gas-phase dissociative ionization e⁻ + Sc(MeCp) → Sc⁺ + MeCp + 2 e⁻ by ωB97M-V//ωB97X-D3(BJ) (remark: not checked against measurements) => thermochemical threshold at 0 K 9.78 eV
electron-induced dipolar dissociation of gaseous MoCl(OH) into Cl⁻ and Mo(OH)⁺ by B2GP-PLYP-D3(BJ)//ωB97X-D3(BJ) (remark: not checked against measurements) => thermochemical threshold at 0 K 8.23 eV
process e⁻ + SnF(NH₂)₂ → SnF(NH₂) + NH₂⁻ (dissociative attachment, gas phase) by r²SCAN-D4//ωB97X-D3(BJ) (remark: not checked against measurements) => thermochemical threshold at 0 K 0.66 eV
gas-phase dissociative electron attachment e⁻ + AuCl(PMe3) → AuCl⁻ + PMe3 by ωB97M-V//ωB97X-D3(BJ) (remark: not checked against measurements) => thermochemical threshold at 0 K 0.96 eV